Calculated properties

At the rev-vdW-DF2 on r²SCAN+rVV10 geometries level, the reaction Si-C + H2O → Si-OH + H-C of one molecule with one Si-C bond in amorphous SiCN:H dielectric whose H atomic fraction is 21% (represented by Si46N32C26H28) (at one 2.08 Å bond picked as typical, with the attacked Si bonded to 1 H, 1 N and 2 C, and the leaving C to 1 H and 3 Si at angles of 93°, 120° and 138° to the bond) (remark: not checked against measurements; the glass is a bond-switching model; this glass's gap and easiest reactions may be those of defects) shows an E(pre-reaction complex) − E(empty glass) − E(free molecule) of 0.34 eV.
At the rev-vdW-DF2 on r²SCAN+rVV10 geometries level, the reaction Si-O + H2 → Si-H + H-O of one molecule with one Si-O bond in amorphous Si42C10O64 cell representing H-free SiOC with 9 at.% C (at one 1.63 Å bond picked as typical, with the attacked Si bonded to 4 O, and the leaving O to 2 Si at an angle of 134° to the bond) (remark: not checked against measurements; the glass is a bond-switching model) shows an E(pre-reaction complex) − E(empty glass) − E(free molecule) of 0.12 eV.
At the r²SCAN+rVV10 level, the reaction Si-CH3 + H2O → Si-OH + CH4 of one molecule with one Si-CH3 bond in amorphous carbon-doped silicon oxide (SiCOH) with a methyl/Si molar ratio of unity (represented by Si22C22O33H66) (at one 1.85 Å bond picked for a low transition state, with the attacked Si bonded to 2 O and 2 C, and the leaving C to 3 H and 1 Si at angles of 111°, 111° and 113° to the bond) (remark: not checked against measurements; the glass is a bond-switching model) shows an E(pre-reaction complex) − E(empty glass) − E(free molecule) of -0.47 eV.
According to PBE0-D3(BJ) on r²SCAN+rVV10 geometries, the reaction Si-N + HF → Si-F + H-N of one molecule with one Si-N bond in silicon-rich amorphous SiN:H containing 13 at.% hydrogen (modeled as Si52N56H16) (at one 1.75 Å bond picked as typical, with the attacked Si bonded to 4 N, and the leaving N to 3 Si at angles of 118° and 127° to the bond) (remark: not checked against measurements; the glass is a bond-switching model) has an E(pre-reaction complex) − E(empty glass) − E(free molecule) of -0.56 eV.
According to rev-vdW-DF2 on r²SCAN+rVV10 geometries, the reaction Si-N + H2S → Si-SH + H-N of one molecule with one Si-N bond in amorphous SiCN:H dielectric whose H atomic fraction is 39% (represented by Si36N22C28H54) (at one 1.75 Å bond picked as typical, with the attacked Si bonded to 1 N and 3 C, and the leaving N to 3 Si at angles of 119° and 143° to the bond) (remark: not checked against measurements; the glass is a bond-switching model) has an E(pre-reaction complex) − E(empty glass) − E(free molecule) of -0.19 eV.
According to r²SCAN on r²SCAN+rVV10 geometries, the reaction As-As + H2O → As-OH + H-As of one molecule with one As-As bond in amorphous phase of As2Se3 (at one 2.55 Å bond picked as typical, with the attacked As bonded to 2 Se and 1 As, and the leaving As to 2 Se and 1 As at angles of 101° and 103° to the bond) (remark: not checked against measurements; a learned potential made the glass) has an E(pre-reaction complex) − E(empty glass) − E(free molecule) of -0.47 eV.
At the rev-vdW-DF2 on r²SCAN+rVV10 geometries level, the reaction Si-F + HF → Si-F + HF of one molecule with one Si-F bond in fluorosilicate glass (SiOF) with 7 atomic percent fluorine (model composition Si36F8O68) (at one 1.59 Å bond picked for a low product, with the attacked Si bonded to 1 F and 3 O, and the leaving F to 1 Si) (remark: not checked against measurements; the glass is a bond-switching model) shows an E(pre-reaction complex) − E(empty glass) − E(free molecule) of -0.33 eV.
At the rev-vdW-DF2 on r²SCAN+rVV10 geometries level, the reaction Si-O + HF → Si-F + H-O of one molecule with one Si-O bond in porous organosilicate glass (SiCOH) with two methyl groups to three Si (modelled as Si27C18O45H54) (at one 1.63 Å bond picked for a low product, with the attacked Si bonded to 3 O and 1 C, and the leaving O to 2 Si at an angle of 138° to the bond) (remark: not checked against measurements; the glass is a bond-switching model) shows an E(pre-reaction complex) − E(empty glass) − E(free molecule) of -0.34 eV.
According to r²SCAN on r²SCAN+rVV10 geometries, the reaction Si-O + HCl → Si-Cl + H-O of one molecule with one Si-O bond in amorphous phase of Si2N2O (at one 1.63 Å bond picked for a low transition state and for a low product, with the attacked Si bonded to 3 O and 1 N, and the leaving O to 2 Si at an angle of 120° to the bond) (remark: not checked against measurements; a learned potential made the glass) has an E(pre-reaction complex) − E(empty glass) − E(free molecule) of 0.31 eV.
At the r²SCAN+rVV10 level, the reaction Si-O + HCl → Si-Cl + H-O of one molecule with one Si-O bond in amorphous SiO2 (OH/Si = 1/6, modeled as Si36O75H6) (at one 1.59 Å bond picked as typical, with the attacked Si bonded to 4 O, and the leaving O to 2 Si at an angle of 172° to the bond) (remark: not checked against measurements; the glass is a bond-switching model) shows an E(pre-reaction complex) − E(empty glass) − E(free molecule) of 0.09 eV.
At the PBE0-D3(BJ) on r²SCAN+rVV10 geometries level, the reaction Si-O + HF → Si-F + H-O of one molecule with one Si-O bond in CH2-bridged OSG (SiCOH) with CH2 at 25% of the bridging sites (modeled as Si32C16O48H32) (at one 1.63 Å bond picked for a low transition state, with the attacked Si bonded to 3 O and 1 C, and the leaving O to 2 Si at an angle of 138° to the bond) (remark: not checked against measurements; the glass is a bond-switching model) shows an E(pre-reaction complex) − E(empty glass) − E(free molecule) of -0.44 eV.
According to r²SCAN+rVV10, the reaction P-O + H2 → P-H + H-O of one molecule with one P-O bond in phosphosilicate glass with one P to eight Si (modelled as Si32P4O74) (at one 1.58 Å bond picked for a low transition state, with the attacked P bonded to 4 O, and the leaving O to 1 P and 1 Si at an angle of 143° to the bond) (remark: not checked against measurements; the glass is a bond-switching model) has an E(pre-reaction complex) − E(empty glass) − E(free molecule) of -0.03 eV.